DFT results

compound; space group; functional; result
NbVBr6; I4/mmm; BLYP; "near-Fermi-level density of states (DOS, window half-width ≈ 0.4 eV) 0.743 states/eV per atom; max. atomic spin moment m_s 2.555 μB"
FeSc; Pm-3m; HSE; "near-Fermi-level density of states (DOS, window half-width ≈ 0.4 eV) 1.018 states/eV per atom; spin polarisation near the Fermi level -51.57 %; max. atomic spin moment m_s 3.060 μB"
BaGe2Ni2; Fmmm; GGA-PBEsol; "near-Fermi-level density of states (DOS, window half-width ≈ 0.4 eV) 0.645 states/eV per atom; largest normal-mode wavenumber at the simulation cell's Brillouin-zone center 260.6 1/cm"
Hf2ZrTaTi8; C2/m; HSE; "near-Fermi-level density of states (DOS, window half-width ≈ 0.4 eV) 0.762 states/eV per atom; formation energy referenced to the Immm phases of HfZrTi4 and HfTaTi4 5.473 meV per atom"
SbTeY2; C2/m; HISS; near-Fermi-level density of states (DOS, window half-width ≈ 0.4 eV) 0.344 states/eV per atom
Ir3Ge; I4/mcm; GGA-PBEsol; "near-Fermi-level density of states (DOS, window half-width ≈ 0.4 eV) 0.623 states/eV per atom; isotropic shear modulus μ (Hill approximation) 124.5 GPa; E_Hill 329.7 GPa; elastic stiffness constant C11 489.9 GPa; elastic stiffness constant C12 210.1 GPa; elastic stiffness constant C13 227.4 GPa"
Mo3NbW4; Cm; HSE; "near-Fermi-level density of states (DOS, window half-width ≈ 0.4 eV) 0.354 states/eV per atom; formation energy referenced to the P21/m phases of WMo and WNb -50.70 meV per atom"
RuTi4; R-3m; WC; near-Fermi-level density of states (DOS, window half-width ≈ 0.4 eV) 1.060 states/eV per atom
BaIn2N2Pb; Imma; GGA-PBEsol; near-Fermi-level density of states (DOS, window half-width ≈ 0.4 eV) 0.309 states/eV per atom
Ag4AuSb; P2/m; HSE; near-Fermi-level density of states (DOS, window half-width ≈ 0.4 eV) 0.238 states/eV per atom
Si; Cmmm; GGA-PBEsol; "near-Fermi-level density of states (DOS, window half-width ≈ 0.4 eV) 0.366 states/eV per atom; largest normal-mode wavenumber at the simulation cell's Brillouin-zone center 346.4 1/cm"
Hf2MgN; C2/m; GGA-PBEsol; "near-Fermi-level density of states (DOS, window half-width ≈ 0.4 eV) 0.544 states/eV per atom; largest normal-mode wavenumber at the simulation cell's Brillouin-zone center 542.7 1/cm"